Calculated properties

We ran RPA@r2SCAN on hafnium monosilicide in P6_3/mmc and found that its energy relative to the Cmcm phase is 682.7 meV per atom.
When zirconium monosilicide in Pm-3m is calculated with RPA@r2SCAN, the energy relative to the Cmcm phase is 623.9 meV per atom.
We ran OFR2 on cristobalite-type AlPO4 in I-4 and found that its energy relative to the Cmcm phase is -15.30 meV per atom.
When MgSeO4 in I-4 is calculated with BLYP (remark: doubtful: it includes the strain energy of another functional's geometry), the energy relative to the Cmcm phase is -16.50 meV per atom.